DFT results

Formula	Space group	Case	Functional	Remark	Result
silicon-I	-	hydrogen–indium complex (H_i–In_Si), charge 0, atom: In with 1 H at 1.88 Å and 3 Si at 2.48 to 2.51 Å, part of the defect	PBEsol ΔSCF on r2SCAN geometries	such values missed their lab check, which had only other elements; one k-point can split like atoms by about 0.3 eV	In 3d BE shift referenced to the indium-on-silicon defect with charge -1 0.87 eV
reaction of adsorbed HCl with adsorbed O to form adsorbed OH and adsorbed Cl on molybdenum (111)	-	-	harmonic transition-state theory on optB88-vdW//rev-vdW-DF2	the same calculation in rev-vdW-DF2 missed its lab check on barriers; no saddle, as the path falls straight to the products; a reactant or product has no intact minimum	log10 of the reverse rate constant in s⁻¹ at 300 °C, per site at unit coverages -1.1
a-InGaZnO (In:Ga:Zn = 3:1:2)	-	O atom (bonded to 1 In, 1 Ga and 2 Zn at 1.85 to 2.54 Å), pristine structure from quench run 7	HSE06 on r2SCAN geometries	such values missed their lab check; a learned potential made the glass	C_Q (e²qQ/h) of ¹⁷O 3.71 MHz
elementary step CH2C(CH2)O* + * → CH2C(CH)O* + H* on Cu(111)	-	-	optB88-vdW//rev-vdW-DF2	not checked against measurements	reaction energy relative to isolated adsorbed species, without coadsorbate interactions 1.13 eV
vacancy of Sn beside a vacancy of S in free-standing monolayer 1T-SnS2	-	-	rev-vdW-DF2	one charge is never the lowest in HSE06 (negative U); an unsure charge correction; such values missed their lab check	transition level ε(-/2-) measured from the VBM 1.82 eV; transition level ε(-/2-) measured down from the CBM -0.34 eV; position of the -1/-2 defect transition level relative to E_vac -5.12 eV
amorphous InGaZnO4	-	O atom (bonded to 1 In and 2 Zn; 3.14 Å from the defect) at an O vacancy (charge +2; the missing O was bonded to 2 In, 1 Ga and 1 Zn; nearest metals In at 2.3 Å, In at 2.3 Å, Zn at 2.5 Å, Ga at 2.9 Å and Ga at 3.2 Å)	r2SCAN	such values missed their lab check; a learned potential made the glass	C_Q (e²qQ/h) of ¹⁷O 5.28 MHz; quadrupolar asymmetry parameter ηQ 0.68
Cu_Ru defect 4.2 Å beneath the Al/Ru-terminated (110) surface of RuAl	-	-	rev-vdW-DF2	-	perpendicular height of copper measured from the outermost atoms of the clean surface -4.21 Å; displacement Δr of Cu from its nominal lattice site 0.01 Å; r(Cu–nearest Al) 2.63 Å; r(Cu–nearest Ru) 2.92 Å; atoms-in-molecules (AIM) charge of copper -0.71 e; Δr_max (host atoms) 0.06 Å
gas-phase reaction SeH(nPr) → SeH2 + propene	-	-	ωB97M-V//PBE0-D3(BJ)	not checked against measurements	reaction enthalpy ΔHr at T = 298 K 74.7 kJ mol⁻¹; Gibbs free energy change of the reaction at 298 K and 1 bar 31 kJ mol⁻¹; Gibbs free energy change of the reaction at 500 K and 1 bar 0.0 kJ mol⁻¹; Gibbs free energy change of the reaction at 700 K and 1 bar -30 kJ mol⁻¹
B-doped wurtzite AlN with B on 8.33% of cation sites, confined to alternate (0001) planes	-	no applied stress or strain, modeled with an Al44B4N48 cell	HSE06	the same calculation in r2SCAN+rVV10 missed its lab check	ε∞ (E ⊥ c) 4.20; electronic dielectric constant along [0001] 4.37
molybdenite (molybdenum disulphide)	P6_3/mmc	carbon-on-sulfur substitution (C_S)	DD-RSH-CAM	-	transition level ε(0/-) measured from the VBM 0.71 eV; transition level ε(0/-) measured down from the CBM 0.76 eV
(0001) facet of hexagonal wurtzite ZnO hydroxylated to 5.6 bridging OH sites per nm²	-	band of the bend of OH bonded to three Zn (mixed with the bend of OH bonded to Mo and Zn; the lower in wavenumber of 2 such; one mode per cell) at the reacting site after the step O-H* + MoO2Cl2 → O-MoO2Cl* + HCl, simulation cell of 1.1 nm²	r2SCAN+rVV10	such values missed their lab check in r2SCAN+rVV10; the slab has an unscreened polarization field; the product may have lower forms	wave number (harmonic) 502 cm⁻¹
aqueous-phase conversion of [Ga(OH)2(H2O)4]⁺ to [Ga(OH)3(H2O)2] with release of H2O and H⁺	-	-	r2SCAN-D4/SMD//B3LYP-D4 with no outer waters and a literature proton hydration energy	the same calculation in ωB97M-V/SMD missed its lab check; the method's mean absolute error on like measurements is 4.0 log units	acid dissociation constant (pKa) at 25 °C 1.6
amorphous oxide of Ga and Zn in the atomic ratio 1:2	-	O atom (bonded to 1 Ga and 3 Zn; 2.87 Å from the defect) at interstitial H (charge -1; as H on metal; nearest metals Zn at 1.6 Å, Zn at 1.8 Å, Ga at 2.8 Å, Ga at 2.9 Å and Ga at 3.1 Å)	r2SCAN	such values missed their lab check; a learned potential made the glass; usually not the lowest form at this charge	C_Q (e²qQ/h) of ¹⁷O -2.89 MHz; quadrupolar asymmetry parameter ηQ 0.19
a-InGaZnO (In:Ga:Zn = 2:2:1)	-	O atom (bonded to 1 In, 1 Ga and 2 Zn; to 1 Ga and 2 Zn without the defect; 3.34 Å from the defect) at interstitial H (charge -1; as a hydroxyl; nearest metals Zn at 2.2 Å, In at 2.5 Å, In at 2.6 Å, Ga at 2.7 Å and Zn at 2.7 Å)	r2SCAN	such values missed their lab check; a learned potential made the glass; metals trap two of the electrons, and in HSE06 such forms are almost never as stable as charge +1; includes a lasting rearrangement of the glass	C_Q (e²qQ/h) of ¹⁷O 3.56 MHz; quadrupolar asymmetry parameter ηQ 0.80
the reaction RuO(dmbd)* → RuO* + dmbd* on Ru(10-15)	-	dmbd: 2,3-dimethylbutadiene	optB88-vdW//rev-vdW-DF2	the same calculation in rev-vdW-DF2 missed its lab check	activation barrier relative to the adsorbed reactant 0.25 eV
O2CH elimination from gaseous Pt(O2CH)2⁺ yielding Pt(O2CH)⁺	-	-	ωB97M-V//ωB97X-D3(BJ)	not checked against measurements	ΔE of dissociation at 0 K 3.77 eV